When Bi2Se2S in R3m is calculated with HSE06 + SOC, the intrinsic electrical conductivity in the a direction divided by the relaxation time at 300 K is 0.00083 ×10¹⁸ per Ω m s, the intrinsic electrical conductivity in the a direction divided by the relaxation time at 600 K is 0.12 ×10¹⁸ per Ω m s, the intrinsic electrical conductivity in the a direction divided by the relaxation time at 900 K is 0.84 ×10¹⁸ per Ω m s, the σ_cc/τ at zero doping and T = 300 K is 0.00023 ×10¹⁸ per Ω m s, the σ_cc/τ at zero doping and T = 600 K is 0.027 ×10¹⁸ per Ω m s and the σ_cc/τ at zero doping and T = 900 K is 0.18 ×10¹⁸ per Ω m s.

When Br1 Gd1 Mo1 O4 in P-1, no. 2 (at 300 K) is calculated with r2SCAN, the cubic force at classical thermal amplitudes (% of harmonic) is 15, the percentage of the inverse lifetime of heat-carrying phonons due to four-phonon collisions is 26 and the Wigner coherence term as a percentage of total κ_L is 32.